DFT results

compound; symmetry; system; theory; remark; substitution energy [eV]
A15 Mo3Al; -; Cr at the Al position (Cr(Al)), 1 in 8; PBEsol; -; 1.81
indium gallium aluminum antimonide InGaAlSb3; #3; Tl at the In position (Tl(In)), 1 in 4; MS1; doubtful: it includes the strain energy of another functional's geometry; 0.46
Ba-Au-Zn compound Ba2AuZn3; #69; Cd at the Au position (Cd(Au)), 1 in 4; r2SCAN+SOC; -; 0.99
lanthanum cobalt phosphide LaCo5P3; #63; Cl at the P position (Cl(P)) (6-fold site), 1 in 12; r2SCAN+SOC; doubtful: it includes the strain energy of another functional's geometry; 3.01